Computed values

r2SCAN gives Ca2SrBaAs2O (I4mm) an electron effective mass of 0.26 mₑ. r2SCAN predicts that ScYLa2O6 (P-6m2) has an electron effective mass of 0.56 mₑ. HISS predicts that C9H3BCl4F2N2 (P-1) has an electron effective mass of 3.04 mₑ. PBEsol gives double perovskite La2MgGeO6 an electron effective mass of 2.24 mₑ.